Simulation summary

We ran PBEsol on the (001) Pd3AgZn surface (space group C2/m) (21.1 Å film) and found that its density of states within about 0.2 eV of the Fermi level is 0.453 states/eV per atom.
When the (100) surface of Ag4Al5 (space group P-1) (8.1 Å film) is calculated with PBEsol, the surface energy is 1.13 J/m².
We ran PET-OMat-S (machine-learned potential) on Ge5S2Se2Te (space group R3m) and found that its lowest optical phonon at the zone centre (negative if imaginary) is 36.48 cm⁻¹.
We ran PBEsol on Be2Ag4SiGeTe8 (space group Amm2) and found that its mean distance from Ge to its 4 nearest neighbours is 2.660 Å.
When the (100) ordered In0.2Ga0.8Sb surface (space group I-4) (9.8 Å film) is calculated with r2SCAN, the surface energy is 0.73 J/m².
We ran r2SCAN on the point defect V(Pt) (q = 0) (site 3 of 3) in RhPt5In2 (space group Pbam) (32-atom cell, from the pure elements) and found that its formation energy is 1.24 eV.
We ran HSE12s on the (101) surface of PtCu4 (space group I4/mmm) (10.8 Å film) and found that its density of states within about 0.2 eV of the Fermi level is 0.248 states/eV per atom.
When FeCoPd2As2 (space group P-4m2) is calculated with r2SCAN (remark: doubtful), the lattice constant a is 3.734 Å, the lattice constant c is 6.122 Å, the density is 9.290 g/cm³, the mean distance to the nearest neighbour is 2.391 Å and the mean distance from As to its 5 nearest neighbours is 2.378 Å.
We ran HSE06 on P substituting for S in Sc4ZnS2 (space group P21/m) (1 in 8) and found that its density of states within about 0.4 eV of the Fermi level is 0.462 states/eV per atom.
When the (110) surface of MnO2 (space group I4/m) (13.7 Å film) is calculated with HISS (remark: not the ground state), the calculated band gap is 2.38 eV. As measured, bulk MnO2 (α, I4/m) has a band gap of 1.3 eV.
When a sheet of PbBi2S4 (space group R-3m) (1 layer) is calculated with BEEF-vdW, the electron affinity is 5.51 eV.
We ran LDA on Sb substituting for Te (next to 3 Pb and 3 Sn) in Pb3Sn2HgTe6 (space group P-1) (1 in 18) and found that its density of states within about 0.4 eV of the Fermi level is 0.309 states/eV per atom.
When Mg3ZnHgSTe4 (space group Cm) is calculated with HSE06, the calculated band gap is 1.00 eV.
When Ti3ZnO (space group Cmcm) is calculated with LDA, the density of states within about 0.4 eV of the Fermi level is 0.768 states/eV per atom.
We ran r2SCAN on the point defect Cl(Te) in ScTeS (space group Cmcm) (1 in 12) and found that its density of states within about 0.4 eV of the Fermi level is 0.279 states/eV per atom.
We ran HISS on the point defect Sn(Be) in orthorhombic BeSiN2 (1 in 8) and found that its calculated widest gap near the Fermi level is 3.570 eV and its calculated gap between filled and empty levels is 2.452 eV.
When a (110)-oriented film of ordered Mg0.8Zn0.2Ag (about 9 Å thick, with Al for the outermost Mg) is calculated with r2SCAN, the density of states within about 0.2 eV of the Fermi level is 0.320 states/eV per atom.
When Br substituting for Se (next to 2 Cd and 2 Zn) in Cd2ZnSe3 (space group Imm2) (1 in 15) is calculated with HSE06 (remark: doubtful: it includes the strain energy of another functional's geometry), the substitution energy is 1.17 eV.
We ran PET-OMat-S (machine-learned potential) on InNiO3 (space group R3c) and found that its shear modulus (Hill average) is 53.18 GPa, its Young's modulus (Hill average) is 140.4 GPa, its elastic constant C11 is 227.5 GPa, its elastic constant C12 is 124.0 GPa, its elastic constant C13 is 81.57 GPa and its elastic constant C33 is 167.2 GPa.
We ran MS0 on the (100) LaNbPO surface (space group P4/nmm) (8.0 Å film) (remark: doubtful: it includes the strain energy of another functional's geometry) and found that its surface energy is 1.41 J/m².
We ran HSE06+D3(BJ) on the point defect Al(Si) in 1T-SiTe2 (space group P-3m1) (6.25% Al) and found that its density of states within about 0.4 eV of the Fermi level is 0.337 states/eV per atom.
When Fe substituting for Ni in NiSi (space group Pmmn) (1 in 16) is calculated with r2SCAN, the lattice constant a is 2.958 Å, the lattice constant b is 3.270 Å, the lattice constant c is 4.670 Å, the mean distance from the doped site to its 6 nearest neighbours is 2.310 Å and the change in volume per atom is -0.132 %.
We ran LDA on an isolated sheet of ScTeI (space group Pmmn) (1 layer) and found that its hole mass (harmonic mean over directions) is 0.222 m_e.
We ran GAM on Co3Pt3Ni (space group R3m) and found that its net magnetic moment is 1.04 μB per atom.
We ran PBEsol on Nb2Mn3Ge (space group P6_3/mmc) and found that its volume is 13.3 Å³ per atom.
When the (010) Ga3AlSeTe5 surface (space group Cm) (6.2 Å film) is calculated with HISS, the electron affinity is 3.85 eV.
We ran PBEsol on the (101) MgY5Sc4 surface (space group P4/mmm) (10.2 Å film) and found that its calculated band gap is 0.00 eV.
When CdHgZnS3 (space group P21) is calculated with r²SCAN+D3(BJ), the volume is 23.1 Å³ per atom.
When a sheet of CoCl3 (space group P-31m) (4 layers) is calculated with rVV10, the cleavage energy is 0.29 J/m².
We ran LDA on a (001)-oriented film of Pd4Au3 (about 10 Å thick ({110} on the underlying cubic axes), with Pt for the outermost Pd) and found that its density of states within about 0.2 eV of the Fermi level is 1.278 states/eV per atom.
When an isolated sheet of HfZrS2Te2 (space group Cm) (2 layers) is calculated with HISS, the calculated band gap is 0.63 eV.
When the point defect Lu(Cd) in rock-salt CdO (12.5% Lu) is calculated with r2SCAN, the density of states within about 0.4 eV of the Fermi level is 0.077 states/eV per atom.